DFT results

W(NtBu)2(NMe2)2 adsorbed on bare Ti(0001), intact molecule, surface coverage 0.64 nm^-2 by r2SCAN+rVV10 (remark: this method missed its lab check; partly dissociated, with a bond stretched by over 18%; the slab's magnetism is unchecked; the slab's magnetism is probably much exaggerated; at best metastable, as a reacted form is lower in r2SCAN+rVV10) => adsorption energy, negative when adsorption is favourable -4.71 eV
Ru(EtCp)2 adsorbed on bare Si0.5Ge0.5(100), with buckled dimers (p(2×2)), intact molecule, surface coverage 0.82 nm^-2 by HSE06-D3//r2SCAN+rVV10 (remark: the same calculation in r2SCAN+rVV10 missed its lab check; partly dissociated, with a bond stretched by over 18%; one random arrangement of the alloy) => adsorption energy, negative when adsorption is favourable -1.82 eV
CoCp(CO)2 adsorbed on bare GaAs(110), coverage 0.74 per nm², intact by HSE06-D3//r2SCAN+rVV10 (remark: the same calculation in r2SCAN+rVV10 missed its lab check) => adsorption energy, negative when adsorption is favourable -0.84 eV
cyclo[C(CH3)(SiI3)CHCHCHCH] adsorbed on Si-terminated ZrSi2(021) (axes c < a < b) by RPBE//rev-vdW-DF2 (remark: the same calculation in rev-vdW-DF2 missed its lab check) => surface binding energy of the adsorbate, E$_b$ (negative if bound) 0.52 eV, formation energy referenced to gas-phase CH$_4$, SiH$_4$, HI and H$_2$ 6.25 eV
CH$_3$CH$_2$I on F-precovered Ir(111) (11.6 F/nm²), simulation cell of 1.03 nm² in the surface plane by rev-vdW-DF2 (remark: this method missed its lab check on clean surfaces) => surface binding energy of the adsorbate, E$_b$ (negative if bound) -2.38 eV, change in E$_{ads}$ with respect to the pristine surface (positive = less strongly bound) -1.21 eV
HBr on α-cristobalite SiO$_2$(101) with 4.9 Si-H/nm², intact molecule, surface coverage 0.61 nm^-2 by RPBE-D3//r2SCAN+rVV10 (remark: not checked against measurements) => adsorption energy, negative when adsorption is favourable -0.25 eV
Ru(cod)(CO)3 adsorbed on Ru(0001) precovered with 10.1 H per nm², 1.59 nm² cell, cod: 1,5-cyclooctadiene by r2SCAN+rVV10//rev-vdW-DF2 (remark: the same calculation in rev-vdW-DF2 missed its lab check on clean surfaces; a bond is so stretched that an adsorbate may be little more than its pieces; a ligand is bound by another atom than usual; the search may have missed a lower arrangement of the layer) => surface binding energy of the adsorbate, E$_b$ (negative if bound) -4.06 eV, change in E$_{ads}$ with respect to the pristine surface (positive = less strongly bound) 0.72 eV
AlMe2(OiPr) adsorbed on bare In0.5Ga0.5As(110), intact molecule, surface coverage 0.51 nm^-2 by ωB97M-V//r2SCAN+rVV10 (remark: the same calculation in r2SCAN+rVV10 missed its lab check; the alloy is an ordered stand-in; counts from the monomer, though the vapour can be largely dimers) => adsorption energy, negative when adsorption is favourable -1.91 eV
Al(C2H5)3 adsorbed on Al-terminated γ-TiAl(110) precovered with 2.9 CH3CH(CH3)O per nm², 1.37 nm² cell by optB88-vdW//rev-vdW-DF2 (remark: the same calculation in rev-vdW-DF2 missed its lab check on clean surfaces; it may split as it lands) => surface binding energy of the adsorbate, E$_b$ (negative if bound) -1.26 eV
GaMe3 adsorbed on fluorinated monoclinic ZrO2(001), with 7.5 bridging F per nm², intact molecule, surface coverage 0.93 nm^-2 by rev-vdW-DF2//r2SCAN+rVV10 (remark: not checked against measurements) => adsorption energy, negative when adsorption is favourable -0.75 eV
Al(CH3CH(CH2)CH3)I2 adsorbed on Al/Cu-terminated θ-CuAl2(101) by r2SCAN+rVV10//rev-vdW-DF2 (remark: the same calculation in rev-vdW-DF2 missed its lab check; some starts fell apart, so it may be short-lived) => surface binding energy of the adsorbate, E$_b$ (negative if bound) -2.17 eV, energy of formation from Al(s), CH$_4$(g), HI(g) and H$_2$(g) -1.33 eV
trisilylamine adsorbed on fluorinated rutile TiO2(110), with 5.2 terminal F and 5.2 bridging F per nm², coverage 0.87 per nm², intact by r2SCAN+rVV10 (remark: not checked against measurements; the gap nearly closes, so it's sensitive to the cell and method; depends on the slab's thickness; the surface is metastable, as it has a lower form; at best metastable, as a reacted form is lower in r2SCAN+rVV10) => adsorption energy, negative when adsorption is favourable -0.42 eV